Computed values

We ran LDA on r2SCAN+rVV10 geometries on a free-standing (001) film of 6 cation layers cut from monoclinic (P21/c) HfO2 (with 1 NH3 taken up on each face per 26 Å² cell) (remark: not checked against measurements; sensitive to the arrangement of H) and found that its vacuum-level difference ΔE_vac between the two sides (absolute value) is 0.15 eV.